Computed values

Crystal	Space group	Case	Functional	Remark	Result
In5AlSb6	No. 25	-	r²SCAN	-	calculated lowest direct band-gap energy E_dir 0.302 eV
MgZnO2	P4/mmm	-	LDA	-	volume per atom 9.3 Å^3/atom
ordered Sc0.5Al0.5N	No. 166	-	PBEsol	without LO-TO splitting	highest phonon wavenumber at q = 0 (without LO–TO splitting) 681 cm^-1
FeRhCoSi	F-43m	-1% uniaxial strain along [001]	PBEsol+DMFT	-	calculated energy gap 0.00 eV
Ba2Zn4AlGaSn2	No. 38	-	LDA	-	calculated energy gap 0.00 eV
Hg2Ge2N3As	No. 5	-	PBEsol	-	volume per atom 15.9 Å^3/atom
Mg2Zn5S7	No. 160	-	mTASK	-	calculated energy gap 4.23 eV
CaCu5	F-43m	on the lattice of LaCu5	r²SCAN	-	electron-phonon coupling constant λ 0.795; electronic mean free path at T = 300 K 3.924 nm
PtPd2Zn	No. 47	on the lattice of PtPd2Al	PBEsol	-	electron-phonon coupling constant λ 0.443; electronic mean free path at T = 300 K 6.440 nm
Pb2AlTaO6	No. 225	-	mBJ	-	calculated energy gap 3.81 eV
Sc2CoIn	No. 123	-1.5% biaxial strain in the (100) plane	HISS	-	volume per atom 19.3 Å^3/atom
InGaBAlAs4	No. 6	-	LAK	doubtful: it includes the strain energy of another functional's geometry	E_form -0.19 eV atom⁻¹